Within rev-vdW-DF2, MoO(OH)I2 adsorbed on Mo(321) (remark: a bond is so stretched that an adsorbate may be little more than its pieces; some starts fell apart, so it may be short-lived) is found to have a shortest bond from adsorbate Mo to surface Mo of 2.52 Å, a nearest surface Mo distance from adsorbate I of 2.82 Å, a nearest surface Mo distance from adsorbate O of 1.94 Å, a r(Mo–I) within the adsorbate of 3.04 Å, a largest Mo-O bond length inside the adsorbate of 2.14 Å and a r(O–H) within the adsorbate of 0.98 Å.